First-principles data

## α-cristobalite SiO2(101) with 4.9 single silanols per nm², band of the O-H stretch of weakly hydrogen-bonded OH bonded to Si (the higher in wavenumber of 2 such; one mode per cell) at the reacting site after the step O-Hf(C5H5)(OH)2* + H2O → O-Hf(OH)3* + CpH (earlier: HfCp(NMe2)3 binds at O-H and loses NMe2 as HNMe2, then H2O replaces the grafted group's NMe2 with OH, releasing HNMe2 (twice)), 1.6 nm² cell
DFT (PBEsol) results
remark: the product may have lower forms
mean length of the bonds involved in the stretch: 0.978 Å